Simulation summary

With r²SCAN, we obtain for a freestanding sheet of Sn₃S₂Se₄ in R3 (1 layer) a CBM effective mass of 0.34 m0.
Calculations on the (1 0 0) surface of GaSb in I4̄m2 (8.2 Å film) with GGA-PBE yield an electronic DOS in a window of about ±0.2 eV centered on the Fermi energy of 0.426 states/eV per atom.